DFT results

## La₂ZnBi₄ (P4̄m2)
r²SCAN+rVV10 results
formation energy: -0.78 eV/atom

## Cu₇In (Fm3̄m)
r2SCAN results
formation energy: 0.04 eV/atom

## HfMnGe (P-62m)
r2SCAN results
formation energy: -0.63 eV/atom

## Tb₂CI₂ (P3̄m1)
optB86b-vdW results
formation energy: -1.04 eV/atom

## Pd₈InBi₂ (Immm)
r2SCAN results
formation energy: -0.33 eV/atom

## Ta₃O₇F (Cmmm)
r²SCANh results
formation energy: -3.11 eV/atom

## Ti₂NCl₂ MXene
vdW-DF3-opt2 results
formation energy: -1.90 eV/atom

## BiSbSe₃ (Pnma)
HSE06+D3 results
formation energy: -0.35 eV/atom